- hexagonal potassium dichloroiodate (space group P63/mmc), (11-20) face, film 10.0 angstroms in thickness: LDA specific surface energy 0.16 J/m2
- orthorhombic intermetallic Pt2Cu (space group Cmcm), (001) face, film 5.8 angstroms in thickness: r²SCAN specific surface energy 2.13 J/m2
- hafnium lead carbide MAX phase, (11-20) face, film 8.3 angstroms in thickness: r²SCAN specific surface energy 1.93 J/m2
- hexagonal intermetallic La3RuIn (space group P63/mmc), (10-10) face, film 6.5 angstroms in thickness: PET-OMat-S (machine-learned potential) specific surface energy 0.44 J/m2
- tetragonal hafnium tungsten oxide HfWO4 (space group P4/nmm), (100) face, film 3.5 angstroms in thickness: PBEsol specific surface energy 1.03 J/m2
- Mg4In5Ga (space group P4/mmm), (110) surface, 9.1 Å film: HSE06 (remark: doubtful: it includes the strain energy of another functional's geometry) specific surface energy 0.60 J/m2
- trigonal intermetallic Ta2WCo9 (space group P-3m1), (0001) face, film 18.6 angstroms in thickness: PBEsol specific surface energy 3.07 J/m2
- MgZn3Se3Te (space group R3m), (11-20) surface, 8.2 Å film: PET-MAD-S 1.6 (machine-learned potential) specific surface energy 0.40 J/m2
- cubic intermetallic PtPdCu2 (space group Fm-3m), (110) face, film 6.3 angstroms in thickness: PBEsol specific surface energy 1.85 J/m2
- hexagonal titanium gallium aluminum nitride Ti4GaAlN2 (space group P-6m2), (11-20) face, film 7.4 angstroms in thickness: PET-OMAD-S (machine-learned potential) specific surface energy 2.36 J/m2
- orthorhombic intermetallic Au2SnBi (space group Pmmn), (001) face, film 7.8 angstroms in thickness: PBEsol specific surface energy 0.51 J/m2
- YbAl2Si2 (space group P-3m1), (11-20) surface, 16.5 Å film: r²SCAN specific surface energy 1.13 J/m2
- rhombohedral CuGePSe (space group R3m), (11-20) face, film 5.8 angstroms in thickness: r²SCAN specific surface energy 0.62 J/m2
- rhombohedral cadmium cyanamide (space group R-3m), (11-20) face, film 12.3 angstroms in thickness: GAM (remark: doubtful: it includes the strain energy of another functional's geometry) specific surface energy 0.45 J/m2
- CrRu5Si4 (space group P4/mmm), (101) surface, 8.5 Å film: PBEsol (remark: not the ground state) specific surface energy 2.96 J/m2
- tetragonal intermetallic YZr4Ru5 (space group P4/mmm), (101) face, film 9.6 angstroms in thickness: HISS (remark: doubtful: it includes the strain energy of another functional's geometry) specific surface energy 2.67 J/m2